When Cd2MgS2Se(11-20) surface in #156 (6.3-Å-thick slab) is calculated with HSE06@PBE, the valence band maximum below the vacuum level is 6.63 eV.
We ran HSE06 on a sheet of PtTeSe (remark: doubtful) and found that its valence band maximum below the vacuum level is 5.22 eV.
We ran HSE06@PBE on scheelite-type GeO4Zr(0 0 1) surface (10.7-Å-thick slab) and found that its valence band maximum below the vacuum level is 8.82 eV.
We ran rSCAN on AlGa2P3(1 0 0) surface in #36 (11.6-Å-thick slab) and found that its valence band maximum below the vacuum level is 5.88 eV.
When the (110) surface of Sc3InAlN5 in I4mm (6.7 Å film) is calculated with MS2, the valence band maximum below the vacuum level is 3.90 eV.
When a film, in (110) orientation, of PdSbSc (with a thickness of about 9 Å, orientation given in the ordered crystal's own axes) is calculated with PBEsol, the valence band maximum below the vacuum level is 3.88 eV.
We ran PBEsol on AgO2Rh(10-10) surface in #194 (7.9-Å-thick slab) and found that its valence band maximum below the vacuum level is 4.74 eV.
When Mg2O3Zn(0 0 1) surface in #71 (18.1-Å-thick slab) is calculated with PBE+D3(BJ), the valence band maximum below the vacuum level is 4.40 eV.
We ran r²SCAN+rVV10 on the (110) surface of zinc-blende HgSe in F-43m (8.7 Å film) and found that its valence band maximum below the vacuum level is 5.55 eV. As measured, HgSe (F-43m) has an ionisation energy of 5.8 eV (photoelectric threshold).
When GeMgO2(0 0 1) surface in #62 (15.1-Å-thick slab) is calculated with LDA, the valence band maximum below the vacuum level is 5.52 eV.
When the (010) surface of Ga3As2Sb in Imm2 (12.3 Å film) is calculated with PBEsol, the valence band maximum below the vacuum level is 4.55 eV.
When the (11-20) surface of Mg2PCl in P3m1 (7.9 Å film) is calculated with HSE06@PBE, the valence band maximum below the vacuum level is 5.49 eV.
We ran PBEsol on CuLaOSe(1 0 0) surface in #129 (4.0-Å-thick slab) and found that its valence band maximum below the vacuum level is 4.01 eV.
We ran r²SCAN on a 2D slab of ordered AlTe0.5Se0.5 (remark: doubtful) and found that its valence band maximum below the vacuum level is 5.42 eV.
We ran r²SCAN+D3(BJ) on CsCl-type BrCs(1 1 0) surface (15.0-Å-thick slab) and found that its valence band maximum below the vacuum level is 5.46 eV. As measured, BrCs (Pm-3m) has an ionisation energy of 7.29 eV (photoelectric threshold).
We ran PBE+D3(BJ) on a 2D slab of Ga3H2P3 in #160 (2-layer stack) (remark: doubtful) and found that its valence band maximum below the vacuum level is 2.75 eV.